The (010) surface of B3NPAs (Cm, No. 8) (thickness t = 8.9 Å) was studied in r2SCAN+D4, where its calculated smallest direct gap equals 1.602 eV.

Experiment gives InAs (zincblende, F-43m) an electron affinity of 4.9 eV (298 K). The (001) surface of InAs (P42/mnm, No. 136) (thickness t = 6.5 Å) was studied in PBEsol+D3(BJ), where its electron affinity equals 4.62 eV.

The (100) surface of YIr2P2 (P4/nmm) (6.1 Å film) was studied in TASK, where its work function equals 3.83 eV.

A neutral V_S center in AgIn3As2S2 (P-4m2, No. 115) (32 atoms/cell) was studied in r2SCAN+D3(BJ), where its calculated widest gap near the Fermi level equals 0.268 eV and its calculated gap between filled and empty levels equals 0.268 eV.

A Ge_O center (site 8 of 8) in SiO2 (C2/m, No. 12) (site fraction 1/24) was studied in r2SCAN+D3(BJ), where its substitution energy equals 7.42 eV.

Within AM05, a Sn_Ga center (site 1 of 3) in Ga3Al5N7As (Cm, No. 8) (site fraction 1/6) (remark: doubtful: it includes the strain energy of another functional's geometry) is found to have a substitution energy of 2.04 eV.

Within SevenNet-0 (machine-learned potential), a Zn_Ni center (site 2 of 3) in Fe3Ni5 (Cmmm, No. 65) (site fraction 1/20) is found to have a substitution energy of 0.03 eV.

Within LDA, a neutral Cs_K center in CsKZnSn (Amm2, No. 38) (32-atom supercell, referenced to the pure elements) (remark: doubtful: it includes the strain energy of another functional's geometry) is found to have a defect formation energy of -0.22 eV.

Within TM, a neutral Pd_Si center in BaPdSnSi2 (I4mm, No. 107) (25 atoms/cell) is found to have a density of states within about 0.4 eV of the Fermi level of 0.385 states/eV per atom.

Within PET-OMat-S (machine-learned potential), Ir substituting for Pt in Pt2AgSe4 (I41/amd) (1 in 8) is found to have a substitution energy of -0.32 eV.

A Se_Te center in CdI2-type HfTe2 (site fraction 1/18) was studied in SOGGA, where its density of states within about 0.4 eV of the Fermi level equals 0.269 states/eV per atom.

Sr3Ru2O7 (Ccce, No. 68) was studied in HSE12s, where its largest spin moment on one atom equals 1.363 μB.

Sr4In2Au6SnGe7 (I-42m, No. 121) was studied in HSE06, where its density of states within about 0.4 eV of the Fermi level equals 0.236 states/eV per atom and its energy of mixing from Sr2InAu3Sn4 and Sr2InAu3Ge4 in the P-4m2 structure equals -1.280 meV/atom.

Within r2SCAN, the (10-10) surface of Sc4Rh2NiGa (R-3m, No. 166) (thickness t = 5.2 Å) is found to have a surface energy of 1.62 J/m2.

The (001) surface of rock salt ThN (thickness t = 10.2 Å) was studied in HSE06, where its density of states within about 0.2 eV of the Fermi level equals 0.361 states/eV per atom.

The (101) surface of Ti5In4Ga (P4/mmm) (11.6 Å film) was studied in SevenNet-0 (machine-learned potential), where its surface energy equals 1.39 J/m2.